Computed values

[ωB97M-V/SMD//B3LYP-D4 with no outer waters] aqueous-phase [Ta(C₂H₃O₂)(OH)₄(H₂O)], octahedral, singlet, ligand bound by 1 carboxyl O; ligand, in any protonation state: acetate: Ta–O(carboxyl) Wiberg bond index = 0.50, minimum tantalum–hydroxide Wiberg bond index = 0.87, WBI_max(Ta–OH) = 0.94, Ta–OH2 Wiberg bond index = 0.31
[ωB97M-V/SMD//B3LYP-D4 with no outer waters] aqueous species TaO(C₂H₄NO₂)(OH)₃⁻, distorted octahedral, singlet, ligand bound by 1 amine N and 1 carboxyl O; ligand, in any protonation state: glycinate: Ta–O(carboxyl) Wiberg bond index = 0.32, Wiberg bond order of the Ta–N(amine) bond = 0.33, tantalum–oxo Wiberg bond order (WBO) = 1.65, minimum tantalum–hydroxide Wiberg bond index = 0.73, WBI_max(Ta–OH) = 0.79